Simulation summary

compound	space group	method	r2SCAN+SOC band gap [eV]
AgGe$_4$Rb$_3$	Pmmn, No. 59	r²SCAN + SOC	1.15